## α-quartz SiO$_2$(0001) surface with 9.7 geminal OH groups per nm², etch step (*O)2SiF2 + CF4(g) → (*O)SiF3 + *OCF3 (CF4 breaking the Si-O back bond), simulation cell of 1.44 nm²
r²SCAN+rVV10 results
Si-F distance at the transition state (a bond that the reaction forms): 1.71 Å
O-C distance at the transition state (a bond that the reaction forms): 2.33 Å
F-C distance at the transition state (a bond that the reaction breaks): 2.62 Å
Si-O distance at the transition state (a bond that the reaction breaks): 1.75 Å

## Si(100)-(2×1), with one F on each dimer atom, etch step (*Ge)2(*SiF)SiF + HF(g) → (*Ge)2SiF2 + *SiHF (HF breaking the Si-Si dimer bond; Ge in place of two of the site's Si neighbours), 1.18 nm² cell
r²SCAN+rVV10 results
Si-F distance at the transition state (a bond that the reaction forms): 1.96 Å
Si-H distance at the transition state (a bond that the reaction forms): 2.10 Å
F-H distance at the transition state (a bond that the reaction breaks): 1.01 Å
Si-Si distance at the transition state (a bond that the reaction breaks): 2.96 Å
lower bound on the transition state's imaginary frequency: 386 cm-1